Calculated properties

At the DFT-PBEsol level, Ta3WTi2C6 in P-3m1 (+0.5% uniaxial deformation along [11-20]) shows a density of states within about 0.4 eV of the Fermi level of 0.326 states/eV per atom, an energy relative to the unstrained cell of 0.434 meV/atom and a uniaxial stress, positive in tension of 2.461 GPa.

According to r2SCAN+D3(BJ)-ATM, Nb11Ta in Cmmm (under 9 GPa) has a density of states within about 0.4 eV of the Fermi level of 1.294 states/eV per atom.

According to OFR2, HfTi7B4N4 in Cm has a density of states within about 0.4 eV of the Fermi level of 0.389 states/eV per atom.

At the DFT-PBEsol level, LuNbSe4 in C2/c (+0.5% biaxial strain in the (001) plane) shows a density of states within about 0.4 eV of the Fermi level of 0.184 states/eV per atom, an energy relative to the unstrained cell of 0.295 meV/atom and a mean in-plane stress, positive in tension of 0.461 GPa.

At the DFT (LDA) level, Cu2Al9 in P21/c shows a density of states within about 0.4 eV of the Fermi level of 0.345 states/eV per atom.

At the DFT-PBEsol level, Hf2ZrWNi2Si6 in Cm (remark: doubtful: the average over energy may be far from the value at the Fermi level itself, and can even change the other way) shows a density of states within about 0.4 eV of the Fermi level of 0.545 states/eV per atom.

At the DFT-PBEsol level, Hf4FeZn3 in P4/mmm (opposite spins on successive (110) layers) shows a density of states within about 0.4 eV of the Fermi level of 0.614 states/eV per atom, a largest spin moment on one atom of 0.001 μB and an energy relative to the ferromagnetic start of 57.06 meV per Fe atom.

At the DFT (r2SCAN) level, Nb4Mo2Co7 in R3m (biaxial ε∥ = +3.6%, (0001) plane) shows a density of states within about 0.4 eV of the Fermi level of 1.076 states/eV per atom, a spin polarisation near the Fermi level of -17.35 % and a largest spin moment on one atom of 1.945 μB.

At the HISS level, Sc3SnN2 in P63/mmc shows a density of states within about 0.4 eV of the Fermi level of 0.184 states/eV per atom, a shear modulus (Hill average) of 110.8 GPa, a Young's modulus (Hill average) of 266.5 GPa, an elastic constant C11 of 307.3 GPa, an elastic constant C12 of 82.26 GPa and an elastic constant C13 of 65.82 GPa.

At the r2SCAN+rVV10 level, Al3B3N4Sb2 in P3m1 (remark: doubtful: the average over energy may be far from the value at the Fermi level itself, and can even change the other way) shows a density of states within about 0.4 eV of the Fermi level of 0.126 states/eV per atom.

According to DFT (r2SCAN), Sc6Bi2SbTe3 in C2/m (biaxial ε∥ = -3%, (001) plane) has a density of states within about 0.4 eV of the Fermi level of 0.534 states/eV per atom, an energy relative to the unstrained cell of 14.92 meV/atom and a mean in-plane stress, positive in tension of -3.102 GPa.

According to rMS-RPBEl, Ag8Al3Ga3 in Pm (Pm order with 67% unlike pairs) has a density of states within about 0.4 eV of the Fermi level of 0.281 states/eV per atom.

According to DFT-PBEsol, La5Nb2O12 in C2/m (+2.25% uniaxial deformation along [100]) has a density of states within about 0.4 eV of the Fermi level of 0.102 states/eV per atom, an energy relative to the unstrained cell of 3.880 meV/atom and a uniaxial stress, positive in tension of 3.703 GPa.

At the GAM level, Ca2Bi2S7 in Imma (on the lattice of Sr2Bi2S7) (remark: doubtful) shows a density of states within about 0.4 eV of the Fermi level of 0.287 states/eV per atom.

According to TPSS, CaCu4P2 in P4_2/mnm has a density of states within about 0.4 eV of the Fermi level of 0.202 states/eV per atom.

According to hybrid DFT (HSE06), Nb11W in Immm has a density of states within about 0.4 eV of the Fermi level of 1.076 states/eV per atom.

At the DFT-PBEsol level, ZrCo6Ge4Si2 in P-6m2 (biaxial ε∥ = +2%, (0001) plane) shows a density of states within about 0.4 eV of the Fermi level of 0.712 states/eV per atom, an energy relative to the unstrained cell of 10.81 meV/atom and a mean in-plane stress, positive in tension of 6.802 GPa.

At the DFT (r2SCAN) level, Y3Ir3Sn in Cmcm (on the lattice of Y3Co3Sn) shows a density of states within about 0.4 eV of the Fermi level of 0.605 states/eV per atom.

According to hybrid DFT (HSE06), Sn2W2S3Se5 in P3m1 has a density of states within about 0.4 eV of the Fermi level of 0.172 states/eV per atom.

At the rev-vdW-DF2 level, TiMoSn2S8 in P2/m shows a density of states within about 0.4 eV of the Fermi level of 0.411 states/eV per atom.

According to WC, SrCa2Cu9 in R-3m ((0001) plane strained biaxially by -3%, remaining dimensions unchanged) has a density of states within about 0.4 eV of the Fermi level of 0.441 states/eV per atom.

At the rMS-RPBEl level, Sn2GePb5 in Imm2 shows a density of states within about 0.4 eV of the Fermi level of 0.238 states/eV per atom.

At the DFT-PBEsol level, ZrNbGaC in P3m1 (P3m1 order with 33% unlike pairs) shows a density of states within about 0.4 eV of the Fermi level of 0.349 states/eV per atom, a highest zone-centre vibration of the computed cell of 622.2 cm⁻¹ and an energy relative to the P-6m2 order with 33% unlike pairs of -1.536 meV/atom.

At the DFT-PBEsol level, TaNb2Co2Al7 in Cm (+1.5% uniaxial deformation along [010]) shows a density of states within about 0.4 eV of the Fermi level of 0.668 states/eV per atom, an energy relative to the unstrained cell of 2.776 meV/atom and a uniaxial stress, positive in tension of 4.091 GPa.